DFT results

Calculations on the reaction Mo(CO)5* + H2 → Mo(CO)4(H2)* + CO on amorphous Si3N4 with 4.3 NH2 and 4.3 NH per nm², carrying the product of Mo(CO)6 → Mo(CO)5* + CO (1.16 nm² supercell) with ωB97M-V//r2SCAN+rVV10 (remark: not checked against measurements; its edge-sharing tetrahedra may be unusually reactive; one patch of a glass that a learned potential made; the ligand could probably leave far faster unaided; the slab has a lower form) yield an activation barrier relative to the adsorbed state of 1.23 eV and a ΔE‡ relative to the separated reactants of 1.12 eV.

With DFT (PBEsol), we obtain for Sr+Sn co-substituted AlN in the zinc blende structure (cation site fractions: Sr 4.17%, Sn 4.17%) (zero pressure, one Al44Sr2Sn2N48 SQS) (remark: not checked against measurements) an energy relative to the wurtzite phase of 57.7 meV per formula unit.

With CCSD(T)//PBE0-D3(BJ), we obtain for the gas-phase reaction Zn(OEt)2 → ZnH(OEt) + MeCHO (remark: not checked against measurements) an enthalpy of reaction at 298 K of 87.0 kJ mol⁻¹.

With rev-vdW-DF2, we obtain for Pt in place of one Cu atom 2.5 Å below the Cu(110) surface (remark: this method missed its lab check on pure metals; run without spin, though it may be magnetic) a substitutional energy of Pt at the Cu site (μ_Pt and μ_Cu from the pure solids) of -0.40 eV and an E_segr from a like site at 3.7 Å depth to this site (negative if exothermic) of 0.18 eV.

Calculations on an ordered monolayer of the thiol C11H24S (R-SH → RS* + ½ H2, R = undecyl) on bare Ru(0001) with r2SCAN+rVV10 on rev-vdW-DF2 geometries (remark: this kind of calculation missed its lab check) yield a molecular areal density of lowest energy per molecule (candidates 3.97, 4.54 and 5.29) of 3.97 molecules/nm².

With optB88-vdW//rev-vdW-DF2, we obtain for an adlayer of Cp on Si-terminated hexagonal MoSi2(10-11) (surface cell area 1.07 nm²) (remark: not checked against measurements; the surface itself rearranges) an average formation energy per adsorbate at a coverage of 4.7 nm⁻², relative to gas-phase CH4 and H2 of 5.81 eV.

With r2SCAN meta-GGA, we obtain for the complex formed by an O vacancy defect and a F-on-O substitution in baddeleyite-type HfO2 (charge -1, on the O site with 4 Hf at 2.14 to 2.25 Å and the O site with 3 Hf at 2.04 to 2.14 Å, atom: O with 3 Hf at 2.04 to 2.13 Å, 3.5 Å from the defect) a net Bader charge on O in the ground state of -1.30 e and a Bader charge difference Δq of O (defective minus pristine crystal) of -0.01 e.

With LAK + Boltzmann transport with a constant mean free path, we obtain for Mg2Ir5B2As in P4/mbm, No. 127 (structure optimized with r2SCAN) (remark: the same calculation in r2SCAN missed its lab check; may not be converged; so anisotropic that a polycrystal's value can lie far from the mean) a low-field ordinary Hall constant at 295 K for a field applied along the a direction (positive if hole-like) of 2.16 ×10⁻¹⁰ m³/C, a low-field ordinary Hall coefficient RH at 295 K for B ∥ c of -3.96 ×10⁻¹⁰ m³/C and an ordinary Hall coefficient R0 in the weak-field limit at 295 K, averaged over directions (negative for electron-like carriers) of 0.121 ×10⁻¹⁰ m³/C.

Calculations on an O atom (bonded to 4 Zn; 2.92 Å from the defect) at interstitial H (charge -1; as H on metal; nearest metals Zn at 1.6 Å, Zn at 1.7 Å, Ga at 2.3 Å, Zn at 2.9 Å and Zn at 3.0 Å) in a-In–Ga–Zn–O with cation ratio In:Ga:Zn = 1:3:6 with r2SCAN meta-GGA (remark: such values missed their lab check; a learned potential made the glass; usually not the lowest form at this charge) yield an electric quadrupole coupling constant C_Q of the O-17 nucleus of -1.35 MHz and an asymmetry parameter of the nuclear quadrupole interaction of 0.75.

With r2SCAN meta-GGA, we obtain for CoSi in P213, No. 198 a Fermi-level density of states D(EF) of the bulk crystal of 0.141 states/(eV atom).

Calculations on tetragonal ZrO2 in P42/nmc with La at 6.25% and Ga at 6.25% of the cation sites and O vacancies at 3.12% of the O sites for charge neutrality (zero pressure, one Zr28La2Ga2O62 SQS) with r2SCAN meta-GGA (remark: not checked against measurements) yield a pseudocubic lattice parameter, shortest axis of 5.126 Å, an intermediate pseudocubic lattice constant of 5.178 Å and a pseudocubic long-axis length of 5.182 Å.

Calculations on an O atom (neighbours Ga at 1.84 Å (which has 3 O), Zn at 2.03 Å (4 O), Zn at 2.11 Å (4 O), In at 2.32 Å (5 O); 2.86 Å from the defect) at an O vacancy (charge +1; the missing O was bonded to 2 In, 1 Ga and 1 Zn; nearest metals Ga at 2.1 Å, In at 2.2 Å, In at 2.5 Å, Zn at 2.5 Å and In at 3.5 Å) in a-In–Ga–Zn–O with cation ratio In:Ga:Zn = 5:1:3 with LAK on r2SCAN geometries (remark: not checked against measurements; a learned potential made the glass; the structure isn't a minimum in HSE06; it may ionize in a larger cell; this form is never the stable one in HSE06) yield a ¹⁷O isotropic hyperfine coupling constant of -67.0 MHz, a ¹⁷O HFC tensor principal value of least magnitude of -57.0 MHz, a principal ¹⁷O HFCC (middle in magnitude) of -57.1 MHz and a largest-magnitude principal value of the ¹⁷O hyperfine tensor of -86.8 MHz.

Calculations on the gas-phase dissociative electron attachment e⁻ + Si(O)MeF → SiOF + CH3⁻ with r2SCAN-D4//ωB97X-D3(BJ) (remark: not checked against measurements) yield an Eth (thermochemical, 0 K) of 3.62 eV.

Calculations on ZrO2 (polar orthorhombic, Pca2_1) co-doped with Y on 6.25% and Si on 3.12% of cation sites, with charge-compensating vacancies on 1.56% of the O sublattice (stress-free, single Zr29Y2SiO63 special quasirandom structure, lowest-barrier path found without constraints for polarization reversal in 32 formula units) with r2SCAN meta-GGA (remark: not checked against measurements; its saddle is one of uniform reversal) yield an energy barrier to polarisation reversal, ΔEb of 38.8 meV per formula unit.

With HSE06 hybrid DFT, we obtain for Hf0.5Zr0.5O2:C (Pca2₁, C on 3.12% of cation sites) (zero pressure, one Zr16Hf15CO64 SQS) (remark: not checked against measurements) a Hill-averaged bulk modulus of 203 GPa and a Hill-averaged shear modulus of 105 GPa.

Calculations on a hydroxyl's O at an O vacancy holding two H (charge +2) in a-In–Ga–Zn–O with cation ratio In:Ga:Zn = 1:2:1 with HSE06 on r2SCAN geometries (remark: such values missed their lab check; a learned potential made the glass; some sites include a lasting rearrangement of the glass) yield a mean magnitude of the ¹⁷O quadrupolar coupling constant C_Q over 4 sites of 6.18 MHz, a minimum magnitude of the ¹⁷O quadrupolar coupling constant C_Q over 4 sites of 5.43 MHz, a 4-site maximum of the magnitude of C_Q = eQV_zz/h for O-17 of 6.76 MHz and a standard deviation (1σ) of the magnitude of the ¹⁷O quadrupolar coupling constant C_Q over 4 sites of 0.55 MHz.

Calculations on C at an interstitial site in tetragonal GeO2 (lowest-energy state along the hop path) with DFT (PBEsol) (remark: not checked against measurements) yield a min eig(Pij), elastic dipole tensor, q = +2, EF − E_VBM = 0 (positive for expansion) of 12.1 eV, a second-largest principal value of the elastic dipole tensor Pij at q = +2 with the Fermi level at the valence band edge (positive sign for expansion) of 12.6 eV and a P1 in the +2 charge state for EF = Ev (elastic dipole principal values ordered P1 ≥ P2 ≥ P3, positive for dilatation of the crystal) of 19.9 eV.

Calculations on a surface W atom (bonded to 10 W, and to C and Ru of the adsorbate; 0.1 Å above the adsorbate-free surface's top heavy atom) beside reacted tricarbonyl(1,3-cyclohexadiene)ruthenium (split into C8H8O2Ru (on W) and CO (on W)) on bare W(110) (coverage 0.88 per nm²) with r2SCAN on r2SCAN+rVV10 geometries (remark: other products may be lower) yield a net Bader charge of the tungsten atom in the ground state of 0.41 e and a Bader atomic charge q(W) in the core-hole final state, hole charge counted of -0.20 e.

Calculations on an Al atom (bonded to 4 O at 1.73 to 1.75 Å; 5.6 Å into the amorphous Al2O3 from the interface) in a stack of amorphous ZrO2/amorphous Al2O3 heterostructure with r2SCAN ΔSCF on HSE06 geometries (remark: atoms' shifts narrowly missed their lab check; one small model of the interface; the frozen core made Al's shifts 12% off in test molecules) yield an Al 2p core-level shift with respect to the mean binding energy in the a-Al2O3 interior of -0.31 eV.

Calculations on a C atom (in C12H14Hf; bonded to 3 H and C; one of 2 alike) of the adsorbed product of the step O-H* + O-Hf(MeCp)2(OMe)* → (O)2Hf(MeCp)2* + MeOH (earlier: Hf(MeCp)2Me(OMe) binds at O-H and loses Me as CH4) on amorphous SiO2 surface at a coverage of 4.1 OH per nm² (adsorbed at a surface density of 0.69 × 10¹⁴ per cm²) with r2SCAN ΔSCF on r2SCAN+rVV10 geometries (remark: its lab check passed, but had no case like this; one small patch, and a learned potential made the glass; the surface is metastable, as it has a lower form; the product may have lower forms) yield a C 1s binding energy (referenced to the vacuum level of the adsorbate-free surface, calibrated to one measured line) of 290.67 eV.

With rev-vdW-DF2, we obtain for Ti(cyclo[CCHCHCHCH])Cp adsorbed on N/Ti-terminated TiN(100) (remark: this method missed its lab check) an E_f [reference phases: Ti(s), CH4(g), H2(g)] of 9.74 eV.

With scalar-relativistic r2SCAN, we obtain for an isolated pair of neutral K and Ge atoms (lowest electronic state found, the interaction energy over the bare nuclei's repulsion) (remark: not checked against measurements) a screening function at an interatomic distance of 1.1 Å of 0.00879, a screening function at an interatomic distance of 1.2 Å of 0.00642, a screening function at an interatomic distance of 1.3 Å of 0.00467, a screening function at an interatomic distance of 1.4 Å of 0.00341, a screening function at an interatomic distance of 1.5 Å of 0.00250 and a screening function at an interatomic distance of 1.6 Å of 0.00184.

With rev-vdW-DF2, we obtain for Ge in place of one Al atom 4.3 Å below the Al/Rh-terminated RhAl(110) surface (remark: this method missed its lab check on pure metals) a substitutional energy of Ge at the Al site (μ_Ge and μ_Al from the pure solids) of 1.55 eV.

Calculations on a Ga atom (neighbours O at 1.84, 1.84 and 1.84 Å; H at 1.65 Å; nearest metal Zn at 2.87 Å; 1.65 Å from the defect) at an O vacancy holding one H (charge -1; as H on metal; the missing O was bonded to 1 In, 1 Ga and 1 Zn; nearest metals Ga at 1.8 Å, Zn at 2.1 Å, In at 2.3 Å, Zn at 2.9 Å and Zn at 3.2 Å) in amorphous InGaZnO4 of low density (5.24 g/cm³) with LAK on r2SCAN geometries (remark: such values missed their lab check; a learned potential made the glass; it may ionize in a larger cell; metals trap two of the electrons, and in HSE06 such forms are almost never as stable as charge +1) yield a ⁷¹Ga NMR quadrupolar coupling parameter C_Q of 22.5 MHz and an asymmetry parameter of the nuclear quadrupole interaction of 0.41.

With DFT (PBEsol), we obtain for Sc/P co-substituted Hf0.5Zr0.5O2 (monoclinic, P21/c) with cation fractions of 3.12% and 3.12%, respectively (zero pressure, one Hf15Zr15ScPO64 SQS) (remark: not checked against measurements) an average ion-clamped dielectric constant ε∞ of 5.05.

Calculations on the reaction Ru(EtCp)2 → Ru(EtCp)* + EtCp* (Ru(EtCp)2 = bis(ethylcyclopentadienyl)ruthenium) at a full inhibitor layer of butanal (bound by butanal → C4H7O* + ½ H2; 5.9 per nm²) on bare Mo(110) (1.54 nm² cell, gas at 10 Pa) with transition-state theory on rev-vdW-DF2//r2SCAN+rVV10 (remark: not checked against measurements; a structure isn't fully relaxed; from a constrained structure, not a true saddle; its electronic state is in doubt; with estimated vibrations) yield a base-10 logarithm of the unimolecular rate constant from the adsorbed state in s⁻¹ at 250 °C of -69.5.

Calculations on an N atom (in C6H18HfN3; bonded to 2 C and Hf; one of 3 alike) of the adsorbed product of the step Ge-H* + Hf(NMe2)4 → Ge-Hf(NMe2)3* + HNMe2 on Ge(100)-(2×1) with the dangling bond of every dimer atom saturated by one H (adsorbed at a surface density of 0.78 × 10¹⁴ per cm²) with PBEsol ΔSCF on r2SCAN+rVV10 geometries (remark: its lab check passed, but had no case like this; the product may have lower forms) yield a N 1s binding energy (referenced to the vacuum level of the adsorbate-free surface, calibrated to one measured line) of 403.09 eV.

With ωB97M(2)//PBE0-D3(BJ), we obtain for the gas-phase reaction AsH2(tBu) + H2O → AsH2(OH) + isobutane (remark: not checked against measurements; the barrier from the reactants' complex may be much higher) a one-step barrier height in enthalpy at 298 K with respect to the free reactants of 271.4 kJ mol⁻¹.

With harmonic transition-state theory on rev-vdW-DF2, we obtain for the reaction CH3CCHN(CH3)CH3* → CH3CCN(CH3)CH3* + H* on Al/Ni-terminated NiAl(110) (remark: this method missed its lab check on barriers) a decadic logarithm of the forward rate coefficient in s⁻¹ at 200 °C of 7.3, a decadic logarithm of the forward rate coefficient in s⁻¹ at 300 °C of 8.4, a decadic logarithm of the forward rate coefficient in s⁻¹ at 400 °C of 9.2 and a log10 kb (s⁻¹ per site, unit coverages) at 300 °C of 6.9.

With transition-state theory on rev-vdW-DF2//r2SCAN+rVV10 (no better than guessing on published processes), we obtain for the initial uptake of bis(diethylamino)silane after the inhibitor aniline (100 Pa; a full layer wherever it stays) on bare Ru(0001) vs. a-SiO2 (4.1 OH/nm²) (gas-phase precursor at a pressure of 10 Pa) (remark: this method missed its lab check on sticking probabilities; first steps on ideal surfaces, not a film's selectivity; one patch of a glass that a learned potential made; the reference surface relaxed to a lower form; the slab has a lower form; this approach missed its lab check on selectivity; uptake on Ru(0001) may be too high) a log10 of the relative uptake rate on Ru(0001) versus SiO2 at 150 °C of 0.4, a log10 of the relative uptake rate on Ru(0001) versus SiO2 at 250 °C of 1.7 and a log10 of the relative uptake rate on Ru(0001) versus SiO2 at 350 °C of 2.7.

With optB88-vdW//rev-vdW-DF2, we obtain for the reaction 5/9 Al3Sc(s) + Al(CH3)2Cl(g) → 2/3 Al4C3(s) + 1/3 ScCl3(s) + 2/9 ScH2(s) + 25/9 H2(g) (remark: this method missed its lab check, putting depositions too far uphill) a ΔE_rxn (electronic) of -0.96 eV, a free energy change of the reaction at 200 °C, 1 bar of each gas of -1.89 eV, a free energy change of the reaction at 300 °C, 1 bar of each gas of -1.98 eV and a free energy change of the reaction at 400 °C, 1 bar of each gas of -2.07 eV.

With ωB97M-V//ωB97X-D3(BJ), we obtain for anion dissociation (CH3⁻ → CH2 + H⁻, gas phase) (remark: not checked against measurements) an energy change on dissociation at 0 K of 4.00 eV.